transition state for B diffusion into Ru(0001), 1.7 B/nm², most stable surface site ↔ most stable subsurface site within the top 2.15 Å; rev-vdW-DF2; frozen-host vibration frequency of the boron atom for the softer of its two modes transverse to the path 741 cm⁻¹; vibrational wavenumber of B in the frozen host (upper of two modes normal to the path) 743 cm⁻¹
atomic boron incorporated interstitially just below the Al-terminated (001) facet of θ-CuAl2, 1.4 B/nm², most stable site at a depth of 2.15–4.3 Å; rev-vdW-DF2; lowest of the three B normal-mode frequencies in a rigid host 376 cm⁻¹; second lowest of the three B normal-mode frequencies in a rigid host 397 cm⁻¹; B vibrational frequency (highest of three modes, frozen lattice) 655 cm⁻¹
subsurface interstitial B under the Si-terminated C54-TiSi2(111) surface, axes a < b < c, 1.5 B atoms/nm², most stable site up to 2.15 Å deep; rev-vdW-DF2 (remark: the clean surface is partly reconstructed); lowest of the three B normal-mode frequencies in a rigid host 423 cm⁻¹; second lowest of the three B normal-mode frequencies in a rigid host 478 cm⁻¹; B vibrational frequency (highest of three modes, frozen lattice) 628 cm⁻¹
subsurface B interstitial at the Si-terminated (112) surface of tetragonal MoSi2, 1.2 B/nm², most stable site at a depth of 2.15–4.3 Å; rev-vdW-DF2; lowest of the three B normal-mode frequencies in a rigid host 471 cm⁻¹; second lowest of the three B normal-mode frequencies in a rigid host 561 cm⁻¹; B vibrational frequency (highest of three modes, frozen lattice) 685 cm⁻¹